crystal	space group	case	method	remark	result
LaCuS2	P21/c	-	r2SCAN meta-GGA	-	ε_elec from r2SCAN 8.31
InTh3C	Pm-3m	wavelength: 485, thickness: 10	PBEsol, for the best-conducting or the mean polarisation	-	lowest plasmon energy ħω_p (highest-conductivity or averaged polarization) 8.53 eV
CdSnI4	Pmma	-	r2SCAN meta-GGA	-	electron density-of-states effective mass 0.64 m₀; m*e along the lightest axis 0.10 m₀; heaviest principal electron mass 2.15 m₀; energy of the next band above the CBM at the same k-point, relative to the CBM 0.37 eV; m*_DOS,h 0.77 m₀; mh* along the lightest direction 0.23 m₀
Al2CaC2	P-3m1	-	r2SCAN meta-GGA	-	calculated EP at the smallest direct gap 0.52 eV
Pd2CdH2	I4/mmm	-	r2SCAN meta-GGA	-	formation energy from the elements -0.12 eV atom⁻¹
ZnCdGe2O6	C2/c	-	a calculation of effective masses (r²SCAN on HSE06's structure, without spin-orbit coupling)	-	absolute VBM offset between spin channels 0.00 eV
Rh6HfSi3P	P-6m2	-	r2SCAN meta-GGA	-	mass density 9.86 g/cc; energy relative to competing phases 51 meV per atom; cohesive energy 6.05 eV atom⁻¹; density of states at the Fermi level 0.41 per eV per atom
InPd2Pr	P6_3/mmc	-	r²SCAN+rVV10	4f moments left out	magnetization M 0.00 μB/atom
SnTa2O6	P-31m	-	a calculation of effective masses (r²SCAN on HSE06's structure, without spin-orbit coupling)	-	mh* along the lightest direction 0.54 m₀; hole effective mass in the heaviest direction 0.69 m₀; vertical energy spacing from the valence band edge to the next band below 2.42 eV; minimum energy separation to the next conduction band for states near the CBM 0.02 eV; minimum splitting between the top two valence bands near the VBM 2.32 eV
LaCd2SbO6	Pc	-	r2SCAN meta-GGA	-	formation energy from the elements -2.05 eV atom⁻¹
MgBeAlCl7	R3	-	r²SCAN+rVV10	-	V/N 28.6 Å^3/atom
AuCuI2	C2/m	-	r²SCAN+rVV10	-	electron density-of-states effective mass 1.23 m₀; m*e along the lightest axis 0.16 m₀; heaviest principal electron mass 1.54 m₀; energy of the next band above the CBM at the same k-point, relative to the CBM 0.56 eV; m*_DOS,h 0.62 m₀; mh* along the lightest direction 0.30 m₀
TiTl2S3	P2_1/m	-	r2SCAN meta-GGA	-	high-frequency relative permittivity 10.99; wavenumber of the lowest optical phonon at the Γ point -21 cm-1; maximum zone-center phonon frequency with LO-TO splitting 371 cm-1
AlLi3F6	R-3c	-	r2SCAN meta-GGA	-	high-frequency relative permittivity 1.75
BaRhH2	Cmcm	-	r²SCAN+rVV10	-	largest local moment 0.12 Bohr magnetons; magnetization 0.04 T; magnitude of the spin polarization at the Fermi level 25 %; energy of the lowest non-ferromagnetic order relative to the ferromagnetic state 5 meV per magnetic atom
tetragonal scheelite VBiO4	-	-	HSE06 hybrid DFT	-	calculated minimum direct band gap 3.37 eV; calculated band gap including spin-orbit coupling 3.10 eV